DFT results

Crystal  Symmetry  Theory  Remark  Heat of formation [eV atom⁻¹]
Ti4AsSbBi2  P2/m, no. 10  r²SCAN+SOC  doubtful: it includes the strain energy of another functional's geometry  -0.40